First-principles data

DFT-r2SCAN gives amorphous SiO2/HfO2 with an oxide layer of 75% Be and 25% Dy (remark: a learned potential made the glass) a thickness increase of 1.44 Å and a ΔE per cation vs. crystalline oxide of 0.320 eV.
DFT-r2SCAN predicts that SiO2/HfO2 (amorphous, oxide dipole layer with Al/Yb = 75/25) (remark: a learned potential made the glass) has a thickness increase of 2.08 Å and a ΔE per cation vs. crystalline oxide of 0.346 eV.